{"compound": "KMgBi", "space_group": "P4/nmm", "method": "DFT (r2SCAN)", "volume [Å³ per atom]": 34}